| Crystal | Case | Functional | Remark | Result |
|---|---|---|---|---|
| unsupported (101) nanosheet comprising 6 cationic layers of t-Hf0.5Zr0.5O2 (P42/nmc) | cations ordered in alternating Hf and Zr planes, 2 H2O added to each face of the 45 Å² surface cell, Miller indices for a 3.6 × 3.6 × 5.2 Å cell | PBEsol on r2SCAN+rVV10 geometries | the same calculation in r2SCAN+rVV10 missed its lab check | specific surface energy (mean of both faces, relative to the crystal and free H2O at 0 K) 0.3 J m-2; adsorption energy per H2O relative to the bare film (negative if favorable) -1.321 eV |
| free-standing HfO2 slab (parent phase: non-polar orthorhombic Pbcn, orientation: (111), cation layers: 5) | indexing cell 4.9 Å × 5.7 Å × 5.2 Å, O-to-NH substitution density of 2 per 48 Å² per side | r2SCAN on r2SCAN+rVV10 geometries | not checked against measurements; it may have no barrier to the lower form; only metastable | specific surface energy (mean of both faces, relative to the crystal and free NH3 and H2O at 0 K) 2.2 J m-2; formation energy relative to bulk monoclinic P21/c and gas-phase NH3 and H2O at 0 K 767.3 meV per cation; formation energy per NH replacing one O of the pristine slab, using NH3 and producing H2O (negative if favorable) 1.139 eV |
| a free-standing (111) film of 5 cation layers cut from monoclinic (P21/c) ZrO2 | with 1 × (O replaced by 2 F) on each face per 49 Å² cell | PBEsol on r2SCAN+rVV10 geometries | not checked against measurements | specific surface energy (mean of both faces, relative to the crystal and free HF and H2O at 0 K) 0.6 J m-2; formation energy relative to bulk monoclinic P21/c and gas-phase HF and H2O at 0 K 183.4 meV per cation; reaction energy relative to the bare film per O replaced by 2 F, consuming HF and releasing H2O (negative if favorable) -2.122 eV; absolute vacuum-level difference between the two surfaces 0.00 eV |
| a free-standing (101) film of 6 cation layers cut from anatase (I41/amd) TiO2 | 2×1 cell, bare | LDA on r2SCAN+rVV10 geometries | not checked against measurements | specific surface energy (mean of both faces) 0.8 J m-2; absolute vacuum-level difference between the two surfaces 0.01 eV |